crystal & space group & method & average electron effective mass [m_e] \\
\hline
Cd(C2H6OS)2(SCN)2 & P-1 & r²SCAN+rVV10 & 3.40 \\
C13H9IN2O6 & P-1 & r²SCAN+rVV10 & 13.00 \\
Fr3AlH6 & Fm-3m & r2SCAN & 0.40 \\
MgCl2·6H2O & C2/m & r²SCAN+rVV10 & 0.46 \\